DFT results

MgZnSn<sub>6</sub>O<sub>8</sub>, two-dimensional structure by MACE-MPA-0 (machine-learned potential) (remark: doubtful: the cell and its end members may not have kept one structure) => mixing energy relative to isostructural MgSn<sub>3</sub>O<sub>4</sub> and ZnSn<sub>3</sub>O<sub>4</sub> sheets 0.075 meV per atom